Calculated properties

hybrid DFT (HSE06) gives CsLaZr2O6 (space group Amm2) (-3% uniaxial strain along [010]) (remark: doubtful: the step to a band edge, which was taken from another method's bands, may not hold here) a computed bandgap energy of 4.7 eV.